DFT results

1. NbRu₅NiAl₅ (No. 119), neutral Ru-site vacancy (next to 6 Al, 2 Nb and 6 Ru), 24-atom simulation cell: r2SCAN meta-GGA mean outward relaxation of the nearest neighbours around the defect -0.005 angstrom, maximum displacement of a host atom from its unrelaxed position 0.056 angstrom
2. Zr₂S₃ (No. 12), neutral Zr-site vacancy (site 1 of 3), 30-atom simulation cell: r2SCAN meta-GGA mean outward relaxation of the nearest neighbours around the defect -0.007 angstrom, maximum displacement of a host atom from its unrelaxed position 0.148 angstrom
3. Na₄FeO₃ (No. 9), neutral Na-site vacancy (site 4 of 4), 32-atom simulation cell: DFT (PBEsol) mean outward relaxation of the nearest neighbours around the defect 0.400 angstrom, maximum displacement of a host atom from its unrelaxed position 0.749 angstrom
4. Mg₂V₂O₇ (No. 12), neutral O-site vacancy (2-fold site), 33-atom simulation cell: HSE06 hybrid DFT mean outward relaxation of the nearest neighbours around the defect 0.440 angstrom, maximum displacement of a host atom from its unrelaxed position 0.449 angstrom
5. Cd₃Zn₄O₇ (No. 160), neutral Zn-on-Cd antisite defect (site 1 of 3), 42-atom simulation cell: r2SCAN meta-GGA mean outward relaxation of the nearest neighbours around the defect -0.189 angstrom, maximum displacement of a host atom from its unrelaxed position 0.227 angstrom
6. Ni₂AuCu (No. 119), neutral Au-on-Ni antisite defect (site 1 of 2), 32-atom simulation cell: r2SCAN meta-GGA mean outward relaxation of the nearest neighbours around the defect 0.065 angstrom, maximum displacement of a host atom from its unrelaxed position 0.093 angstrom
7. CsAlCl4 (Pnma), neutral Al vacancy, 24-atom cell: HSE06 hybrid DFT (remark: doubtful: the cell, or its vacuum, may be too small for this result) mean outward relaxation of the nearest neighbours around the defect -0.269 angstrom
8. GdBiO₃ (No. 8), neutral O-site vacancy (site 2 of 4), 30-atom simulation cell: DFT (PBEsol) mean outward relaxation of the nearest neighbours around the defect 0.040 angstrom, maximum displacement of a host atom from its unrelaxed position 0.227 angstrom
9. Li₃SrNb₄O₁₂ (No. 204), neutral Li-site vacancy, 40-atom simulation cell: r2SCAN meta-GGA mean outward relaxation of the nearest neighbours around the defect 0.123 angstrom, maximum displacement of a host atom from its unrelaxed position 0.123 angstrom
10. ordered Cs₂S₀.₅Se₀.₅ (No. 166), neutral Cs-site vacancy (10-fold site), 24-atom simulation cell: r2SCAN meta-GGA mean outward relaxation of the nearest neighbours around the defect -0.086 angstrom, maximum displacement of a host atom from its unrelaxed position 0.279 angstrom
11. Cu₄In₃GaO₈ (No. 10), neutral O-site vacancy (site 2 of 4), 32-atom simulation cell: r2SCAN meta-GGA (remark: doubtful: the result may have an error that comes from the set-up or the analysis) mean outward relaxation of the nearest neighbours around the defect -0.264 angstrom
12. Mn2CoPd2Ni3 (Pmm2), neutral Mn vacancy (next to 2 Co, 4 Ni and 6 Pd), 32-atom cell: r2SCAN meta-GGA mean outward relaxation of the nearest neighbours around the defect -0.044 angstrom, maximum displacement of a host atom from its unrelaxed position 0.114 angstrom
13. SnSi₂Ge₃ (No. 115), neutral Ge-site vacancy (site 4 of 4), 24-atom simulation cell: r2SCAN meta-GGA mean outward relaxation of the nearest neighbours around the defect -0.338 angstrom, maximum displacement of a host atom from its unrelaxed position 0.357 angstrom
14. In₄SbSe₃ (No. 139), neutral Se-site vacancy (site 1 of 2), 32-atom simulation cell: r2SCAN meta-GGA mean outward relaxation of the nearest neighbours around the defect -0.133 angstrom, maximum displacement of a host atom from its unrelaxed position 0.516 angstrom
15. Ta3IrRh2 (P4/mmm), neutral Ta vacancy (next to 4 Ir, 4 Rh and 4 Ta), 24-atom cell: r2SCAN meta-GGA mean outward relaxation of the nearest neighbours around the defect -0.069 angstrom, maximum displacement of a host atom from its unrelaxed position 0.156 angstrom
16. Ba₂Pt₃AgSn₄ (No. 115), neutral Sn-site vacancy (site 3 of 3), 30-atom simulation cell: r2SCAN meta-GGA mean outward relaxation of the nearest neighbours around the defect -0.222 angstrom, maximum displacement of a host atom from its unrelaxed position 0.956 angstrom